InGaZnO4 (amorphous), O atom (bonded to 1 In and 2 Ga; 2.49 Å from the defect) at interstitial H (charge -1; as H on metal; nearest metals Ga at 1.9 Å, In at 1.9 Å, Ga at 3.2 Å, Ga at 3.2 Å and Ga at 3.4 Å); DFT (r2SCAN) (remark: not checked against measurements; a learned potential made the glass; usually not the lowest form at this charge; includes a lasting rearrangement of the glass; without the cell's charged background, about 0.2 eV higher per unit of positive charge; with the core hole its sign may differ); O 1s BE shift (initial state only) vs. mean O BE of the defect-free film -0.25 eV; change in the atom's initial-state O 1s binding energy on introducing the defect -0.61 eV